First-principles data

crystal, space group, system, method, remark, result
amorphous InGaZnO4 with a low mass density of 5.53 g cm⁻³, -, "Zn atom (bonded to 2 O; to 3 O without the defect; 1.39 Å from the defect) at an O vacancy with one H 3.2 Å away (charge -1; as H on metal; the missing O was bonded to 3 In and 1 Ga; the metals nearest to the vacant site are Zn at 1.4 Å, In at 1.8 Å, In at 2.3 Å, Ga at 3.0 Å and Ga at 3.5 Å)", r2SCAN, "such values missed their lab check; a learned potential made the glass; metals trap two of the electrons, and in HSE06 such forms are almost never as stable as charge +1; includes a lasting rearrangement of the glass", QCC C_Q for Zn-67 30.3 MHz; asymmetry ηQ of the quadrupole coupling tensor 0.50
baddeleyite (ZrO2), -, "point defect Au_{Zr}, net spin 1 μB at charge -2 and 0 μB at charge -3, in a metastable form at charge -2", DD-r2SCAN, it has rearranged away from the named sites; one vibration describes it poorly; the host also self-traps holes; such values missed their lab check, photoluminescence linewidth at 0 K for recombination of a valence-band hole with the defect in charge state -3 0.38 eV
HfO2, Pca21, "Ta on Hf's site, charge 0, spin 1/2, about C1 symmetry, nucleus: O with 2 Hf at 2.04 to 2.15 Å and 1 Ta at 2.10 Å, 2.1 Å from the atom with the most spin", DD-PBE0 on HSE06 geometries, the electron may be partly the host's own, isotropic hyperfine parameter a for ¹⁷O 3.33 MHz; A_dip(¹⁷O) (A∥ = A_iso + 2A_dip) -2.14 MHz; ¹⁷O quadrupole coupling constant 2.25 MHz; Voronoi spin population of the atom 0.025 electrons
"third transition state (TS3) for H2O2 cleaving the Y-O bond of the YCl2(H2O)-OY(OH)2(H2O) cluster model of Y2O3 in aqueous solution, with the O-O bond of H2O2 retained", -, "3 further explicit waters, etchant at 1 mol/L, a path on which the metal first binds the new group; at this point: Y-O breaks and H transfer", ωB97M-V/SMD//B3LYP-D4, -, WBI(Y–O_leaving) 0.17; partial charge on the central Y from IAO population analysis 1.20 e; IAO partial charge of the leaving oxygen atom -0.75 e
alpha-quartz SiO2, P3_221, "C_{O}-Zr_{Si} pair, charge +1, spin 1/2, about C1 symmetry, nucleus: Si with 3 O at 1.60 to 1.72 Å and 1 C at 1.82 Å, 1.82 Å from the atom with the most spin", DD-PBE0 on HSE06 geometries, "a lower, rearranged state exists", Voronoi spin population of the atom 0.038 electrons
"Si0.5Ge0.5(100) with OH and H coadsorbed at the Si and Ge sites, respectively, of every dimer, on alternate sides of the row", -, "C atom (bonded to 3 H and N; one of 8 alike) of intact adsorbed Hf(NMe2)4, coverage 0.82 per nm²", r2SCAN+rVV10, "one random arrangement of the alloy; at best metastable, as a reacted form is lower", smallest bond length d(C–H) 1.09 Å; length of the longest carbon–hydrogen bond 1.10 Å; C-N bond distance 1.45 Å; Δz above the uppermost heavy atom of the adsorbate-free surface 3.8 Å
CuCl(110), -, "reaction Cu* + Cl* + Hdmae(g) → Cu vacancy + Cu(dmae)(g) + HCl(g) (dmae = 2-dimethylaminoethoxide) at a top Cu atom (originally bonded to 3 Cl), 1.60 nm² cell", HSE06-D3(BJ)//r2SCAN+rVV10, "r2SCAN+rVV10 missed its lab check on which materials etch; the whole slab distorted, so it may not be the real surface", overall reaction energy per atom removed 3.93 eV
"EtSH adsorbed on GaAs(110), with one OH on each top Ga and one H on each top As", -, "coverage 0.74 per nm², intact", ωB97M-V//r2SCAN+rVV10, "not checked against measurements; the surface is metastable, as it has a lower form; at best metastable, as a reacted form is lower in r2SCAN+rVV10", E_ads (negative for stable adsorption) -0.53 eV
Al(C2H5)2(Cp)* → Al(C2H5)(Cp)* + C2H5* on the Al/Ni-terminated NiAl(110) surface, -, -, r2SCAN+rVV10//rev-vdW-DF2, "the same calculation in rev-vdW-DF2 missed its lab check; an adsorbate's ring lies on the surface, and has nearly left its metal", barrier height from the adsorbed reactant to the transition state 0.59 eV
"Ir adatom on F-precovered (5.1 per nm²), Si-terminated IrSi(011) (axes b < a < c)", -, 1.57 nm² cell, RPBE//rev-vdW-DF2, the same calculation in rev-vdW-DF2 missed its lab check on clean surfaces; the surface itself rearranges, formation energy relative to Ir(s) 1.17 eV; adsorption energy relative to that on the clean surface (positive = destabilized) 0.09 eV
"(Ca, W)-codoped t-HfO2 (P42/nmc) with dopants on 6.25% and 6.25% of cation sites, respectively", -, "stress-free, one quasi-random Hf28Ca2W2O64 cell", LDA, "not checked against measurements; the tetragonal cell is distorted, and is tetragonal only on average", "pseudocubic short-axis length 5.029 Å; pseudocubic lattice parameter bpc, with apc ≤ bpc ≤ cpc 5.055 Å; longest edge of the pseudocubic cell 5.096 Å"
"fully OH-capped 4H-SiC(0001) surface, one OH per topmost Si", -, "ordered monolayer of the aminosilane C16H34F3NSi (O-H* + R-SiMe2(NMe2) → O-SiMe2R* + HNMe2, R = 12,12,12-trifluorododecyl), 2.44 molecules per nm², 1 per cell", rev-vdW-DF2, this kind of calculation missed its lab check; on the hexagonally stacked one of this polytype's two terraces; such tilts were far too large, inclination of the molecular tails to the surface normal 62 deg
(111) facet of SrF2, -, "reaction Sr* + 2 F* + 2 iPrOH(g) → Sr vacancy + Sr(OiPr)2(g) + 2 HF(g) at a top Sr atom (originally bonded to 7 F), 1.29 nm² cell", HSE06-D3(BJ)//r2SCAN+rVV10, r2SCAN+rVV10 missed its lab check on which materials etch, overall reaction energy per atom removed 7.97 eV
reaction Cu(CF2C(O)CHC(CF3)O)(hfac)* → Cu(CF2C(O)CHC(CF3)O)* + hfac* on Al/Cu-terminated η2-CuAl(001) (axes b < c < a), -, hfac: hexafluoroacetylacetonate, harmonic transition-state theory on r2SCAN+rVV10//rev-vdW-DF2, "the same calculation in rev-vdW-DF2 missed its lab check on barriers; only an estimate, as no saddle converged; further bonds break past the saddle", "log10 of the forward rate coefficient in s⁻¹ at 200 °C 6.4; log10 of the forward rate coefficient in s⁻¹ at 300 °C 7.6; log10 of the forward rate coefficient in s⁻¹ at 400 °C 8.4; log10 of the reverse rate constant in s⁻¹ at 300 °C, per site at unit coverages 3.8"
hydrogen-passivated Si(100)-2×1 surface with a single H on every dimer atom, -, "O atom (in Cl2OV; bonded to V) of the adsorbed product of the step Si-H* + VOCl3 → Si-VOCl2* + HCl, coverage 0.85 per nm²", r2SCAN on r2SCAN+rVV10 geometries, "the product may have lower forms; less sure, as electrons probably drifted into a level that the hole pulls down", "net Bader charge of the core-ionized oxygen atom, core-hole charge included -0.53 e; increase in the adsorbate's Bader electron population with the core hole (an overestimate of the charge transfer) 0.59"
"bare, unpassivated (100) MgO", -, "intact adsorbed SiH2I2, coverage 0.71 per nm²", r2SCAN on r2SCAN+rVV10 geometries, -, vacuum-level shift upon adsorption (vs. the adsorbate-free surface) 1.09 eV
amorphous In-Ga-Zn oxide (In:Ga:Zn = 3:2:1), -, "O atom (bonded to 2 In and 2 Ga; to 2 In and 1 Ga without the defect; 2.73 Å from the defect) at interstitial H (charge -1; as H on metal; nearest metals Zn at 1.8 Å, In at 1.8 Å, In at 2.7 Å, Zn at 3.3 Å and Zn at 3.3 Å)", HSE06 on r2SCAN geometries, "such values missed their lab check; a learned potential made the glass; usually not the lowest form at this charge; the sign means little, as η is near 1", ¹⁷O quadrupolar coupling constant C_Q 2.75 MHz
alpha-GaN, -, "In_{Ga}-Mn_{Ga} pair, charge 0, spin 2, about Cs symmetry, nucleus: Ga with 4 N at 1.94 to 1.96 Å, 3.13 Å from the atom with the most spin, mean of 2 alike", HSE06, the isotropic part lacks core polarization, ⁶⁹Ga isotropic hyperfine coupling 10.0 MHz; ⁶⁹Ga anisotropic hyperfine parameter b (A∥ = a + 2b) 0.73 MHz
the gas-phase protolysis Ti(CH3O)2Br2 + CH3OH → Ti(CH3O)3Br + HBr, -, -, ωB97X-D3(BJ), -, entropy change of the reaction at 298 K and 1 bar -22.9 J/(mol K); zero-point vibrational energy contribution to the heat of reaction -11.5 kJ/mol
cubic AlAs, -, "point defect F_{i}, charge -1", HSE06 (partly with r2SCAN force constants) + T-matrix, not checked against measurements; the defect's scattering is probably a little low; a charged defect's resonance can depend on the cell's size, "first (lowest) phonon-scattering resonance frequency, from phase shifts, whether sharp or broad 2.3 THz"
a shorted capacitor of polar (Pca21) Hf0.5Zr0.5O2 (001) between Nb(110) electrodes, -, "8 cation planes thick, ordered alloy, bcc Nb strained to fit the film, abrupt single-domain model, polarization counted from cubic fluorite", PBEsol on r2SCAN+rVV10 geometries, the same calculation in HSE06 missed its lab check, φBn at the interface where P points from the film into the electrode 0.85 eV
"AsH3 adsorbed on hydroxylated hexagonal La2O3(0001), with 10.0 OH per nm²", -, "coverage 0.83 per nm², intact", RPBE-D3//r2SCAN+rVV10, "not checked against measurements; one of several forms of this termination; the surface is metastable, as it has a lower form; a bond of the surface opens", E_ads (negative for stable adsorption) -0.37 eV
amorphous In-Ga oxide (In:Ga = 3:1), -, "O atom (bonded to 4 In; 3.99 Å from the defect) at an O vacancy holding one H (charge +1; as H on metal; the missing O was bonded to 4 In; nearest metals In at 2.2 Å, In at 2.4 Å, In at 2.6 Å, In at 2.7 Å and Ga at 2.9 Å)", r2SCAN, "not checked against measurements; a learned potential made the glass; without the cell's charged background, about 0.2 eV higher per unit of positive charge; with the core hole its sign may differ", "O 1s binding energy shift without final-state effects, relative to the O average in the defect-free film -0.43 eV; ΔEB(O 1s, initial state) with respect to the same site in the defect-free cell -0.04 eV"
amorphous In-Ga-Zn-O (In:Ga:Zn = 1:2:1), -, "O atom (bonded to 2 In, 1 Ga and 1 Zn; to 1 In, 1 Ga and 1 Zn without the defect; 3.73 Å from the defect) at interstitial H (charge -1; as a hydroxyl; nearest metals In at 2.5 Å, Zn at 2.6 Å, In at 2.7 Å, In at 2.7 Å and Zn at 2.8 Å)", r2SCAN, "not checked against measurements; a learned potential made the glass; it may ionize in a larger cell; metals trap two of the electrons, and in HSE06 such forms are almost never as stable as charge +1; includes a lasting rearrangement of the glass; without the cell's charged background, about 0.2 eV higher per unit of positive charge; with the core hole its sign may differ", "O 1s binding energy shift without final-state effects, relative to the O average in the defect-free film 0.30 eV; ΔEB(O 1s, initial state) with respect to the same site in the defect-free cell 0.46 eV"
gaseous Ge(dmae)2, -, name: bis(2-dimethylaminoethoxo)germanium, G0W0@ωB97X-D3(BJ)//ωB97X-D3(BJ), not checked against measurements, "binding energy of occupied level 20, counted from the highest, with levels of like energy grouped 20.9 eV; binding energy of occupied level 21, counted from the highest, with levels of like energy grouped 23.2 eV; binding energy of occupied level 22, counted from the highest, with levels of like energy grouped 23.4 eV; binding energy of occupied level 23, counted from the highest, with levels of like energy grouped 28.5 eV; binding energy of occupied level 24, counted from the highest, with levels of like energy grouped 28.6 eV; binding energy of occupied level 25, counted from the highest, with levels of like energy grouped 29.5 eV"
PbZrO3, Pbam, Ag on Zr's site, r2SCAN, this charge state isn't settled, "closest silver–oxygen distance, charge state -1 2.04 Å; Δr(Ag) from the lattice site, q = -1 0.06 Å"
CH3OH on Me-amd-precovered Ir(111) (2.5 Me-amd/nm²), -, "1.61 nm² cell, Me-amd: N,N'-dimethylacetamidinate", rev-vdW-DF2, -, longest C-H bond length in the adsorbate 1.11 Å; d_C–O of the adsorbed species 1.42 Å; d_O–H of the adsorbed species 0.99 Å
"F-adsorbed Cu(100) (θ = 1.0 F/nm², initially adsorbate-free surface)", -, "reaction HF(g) → F(surface) + 1/2 H2(g), 1.01 nm² cell", RPBE//r2SCAN+rVV10, r2SCAN+rVV10 missed its lab check, mean energy change of the reaction on going from zero to this coverage 0.03 eV
amorphous In-Ga-Zn oxide (In:Ga:Zn = 5:1:3), -, "12 non-hydroxyl O atoms (those within 4 Å of the defect) at interstitial H (charge +1; as a hydroxyl; nearest metals Ga at 2.5 Å, In at 2.6 Å, In at 2.6 Å, In at 2.9 Å and In at 3.1 Å)", r2SCAN, "not checked against measurements; a learned potential made the glass; without the cell's charged background, about 0.2 eV higher per unit of positive charge", "mean O 1s binding energy shift in the initial-state approximation, relative to the same atoms without the defect 0.15 eV"
a-In-Zn-O (cation ratio In:Zn = 2:1), -, "Zn atom (bonded to 5 O; 3.44 Å from the defect) at an O vacancy with one H 3.8 Å away (charge -1; as H on metal; the missing O was bonded to 3 In and 1 Zn; the metals nearest to the vacant site are Zn at 1.8 Å, In at 1.8 Å, In at 2.2 Å, Zn at 2.9 Å and In at 3.2 Å)", r2SCAN, "not checked against measurements; a learned potential made the glass; it may ionize in a larger cell; metals trap two of the electrons, and in HSE06 such forms are almost never as stable as charge +1; without the cell's charged background, about 0.2 eV higher per unit of positive charge; with the core hole its sign may differ", "Zn 1s binding energy shift without final-state effects, relative to the Zn average in the defect-free film 0.03 eV; ΔEB(Zn 1s, initial state) with respect to the same site in the defect-free cell 0.25 eV"
S_O near the interface of monolayer MoS2 capped with amorphous SiO2, -, "4.1 Å into the amorphous SiO2 from interface 2, at a site bonded to 2 Si, Fermi level at the VBM of monolayer MoS2, against orthorhombic S8 and O2 molecules", HISS, one site in one model; not checked against measurements, E_f (q = 0) 3.48 eV
the gas-phase dissociative ionization e⁻ + Ni(OH)(dmamp) → Ni(OH) + dmamp⁺ (rearranged) + 2 e⁻, -, dmamp: 1-dimethylamino-2-methyl-2-propoxo, r2SCAN-D4//ωB97X-D3(BJ), not checked against measurements, minimum energy thermochemically required for the reaction at 0 K 9.48 eV